Simulation summary

r2SCAN-D4/SMD//B3LYP-D4 with no outer waters and a literature proton hydration energy predicts that the aqueous equilibrium [WO2(OH)2(H2O)2] + Cl⁻ + H⁺ ⇌ [WO2Cl(OH)(H2O)2] + H2O (remark: not checked against measurements, and ωB97M-V/SMD's mean absolute error on binding constants is 8.1 log units) has a log K value for the reaction at 25 °C of 4.8. ωB97M-V/SMD//B3LYP-D4 with 12 explicit outer waters plus a DLPNO-CCSD(T) correction found without them predicts that the aqueous equilibrium [AsO2(OH)2]⁻ + C2H4O2 ⇌ [AsO2(C2H3O2)(OH)]⁻ + H2O (ligand, in any protonation state: acetate) (remark: not checked against measurements, and ωB97M-V/SMD's mean absolute error on binding constants is 1.8 log units; a species may have a lower form) has a log K value for the reaction at 25 °C of -3.8. PBE0-D3(BJ)/SMD//B3LYP-D4 with no outer waters and a literature proton hydration energy gives the aqueous equilibrium [Ti(OH)4(H2O)2] + Cl⁻ + H⁺ ⇌ [TiCl(OH)3(H2O)2] + H2O (remark: not checked against measurements, and ωB97M-V/SMD's mean absolute error on binding constants is 8.1 log units) a log K value for the reaction at 25 °C of 11.6. r2SCAN-D4/SMD//B3LYP-D4 with 12 explicit outer waters gives [WO$_{2}$(OH)$_{2}$(H$_{2}$O)$_{2}$](aq) + C$_{2}$H$_{5}$NO$_{2}$ ⇌ [WO$_{2}$(C$_{2}$H$_{4}$NO$_{2}$)(OH)(H$_{2}$O)](aq) + 2 H$_{2}$O (ligand, in any protonation state: acetohydroxamate) (remark: not checked against measurements, and ωB97M-V/SMD's mean absolute error on binding constants is 1.8 log units) a log K value for the reaction at 25 °C of 6.3.